Computed values

1. ordered GaSe0.5S0.5, 2D form: PBE harmonic mean of the directional hole effective masses 2.254 mₑ
2. ordered HfS1.5Se0.5 (P3m1), under 4 GPa pressure: PBE+D3(BJ) (remark: doubtful: the gap is so narrow that the bands may be inverted) harmonic mean of the directional hole effective masses 0.397 mₑ
3. InGa7Se7S (P3m1), +1.5% shear strain between [1-100] and [0001]: r2SCAN+D3(BJ) harmonic mean of the directional hole effective masses 0.352 mₑ, elastic strain energy 0.157 meV atom⁻¹, shear stress σs 0.146 GPa
4. InSe, sheet: PBE harmonic mean of the directional hole effective masses 0.669 mₑ, average two-dimensional elastic modulus E2D 22.78 N/m
5. LuYO3 (P3m1): WC harmonic mean of the directional hole effective masses 0.814 mₑ
6. SnSiO3 (Pm-3m): PBE harmonic mean of the directional hole effective masses 0.398 mₑ, GH 116.6 GPa, polycrystalline Young's modulus (Hill) 293.6 GPa, elastic tensor component C11 275.7 GPa, elastic tensor component C12 166.7 GPa
7. AlGa2N3 (P-3m1), on the lattice of AlSc2N3: PBE harmonic mean of the directional hole effective masses 0.743 mₑ, GH 69.02 GPa, polycrystalline Young's modulus (Hill) 174.5 GPa, elastic tensor component C11 321.2 GPa, elastic tensor component C12 48.25 GPa
8. Na2NiTiO4 (P2/m), +1.5% biaxial strain in (100), no Poisson relaxation: PBE (remark: doubtful) harmonic mean of the directional hole effective masses 1.340 mₑ